Calculations on Y_Zr-Cl_O in monoclinic ZrO2 (charge 0, on the O site with 3 Zr at 2.05 to 2.16 Å) with DFT-r2SCAN yield a Bader charge of O (one atom 4.9 Å from the defect's centre) of -1.34 e.